Simulation summary

* gaseous SbO2F⁻, doublet, anion of: fluorodioxoantimony: ωB97X-D3(BJ) distance from the antimony centre to a ligand oxygen atom 1.844 Å, Sb–F separation 1.971 Å, fluorine–antimony–oxygen angle 103 °, O-Sb-O bond angle 120 °
* gaseous SbO2Br, name: bromodioxoantimony: ωB97X-D3(BJ) distance from the antimony centre to a ligand oxygen atom 1.785 Å, Sb–Br separation 2.428 Å, bromine–antimony–oxygen angle 112 °, O-Sb-O bond angle 136 °
* gaseous Sb(OMe)⁺, doublet, cation of: methoxoantimony: ωB97X-D3(BJ) Sb–O separation 1.857 Å
* gaseous SbO, name: antimony monoxide: ωB97X-D3(BJ) Sb–O separation 1.798 Å
* the first transition state in the aqueous cleavage of the Sb-O bond of Sb(OH)2-OSb(OH)2 (a cluster model of the native oxide of a III-V compound of Sb) by water, 3 further explicit waters, in pure water, associative path; at this point: Sb-O forms: B3LYP-D4/C-PCM Sb–O distance to the leaving group 2.010 Å, imaginary frequency magnitude 77 cm^-1, length of the forming Sb–O bond 3.130 Å, angle between the incoming and leaving groups at the reaction center 80 °
* gaseous Sb(OMe), name: methoxoantimony: ωB97X-D3(BJ) Sb–O separation 1.955 Å
* first transition state in the aqueous cleavage of the Sb-O bond of Sb(OH)2-OSb(OH)2 (a cluster model of the native oxide of a III-V compound of Sb) by H2O2 (keeping its O-O bond), 3 further explicit waters, etchant at 1 mol/L, associative path; at this point: Sb-O forms and 2 H transfers: B3LYP-D4/C-PCM Sb–O distance to the leaving group 2.094 Å, imaginary frequency magnitude 772 cm^-1, length of the forming Sb–O bond 2.429 Å, angle between the incoming and leaving groups at the reaction center 84 °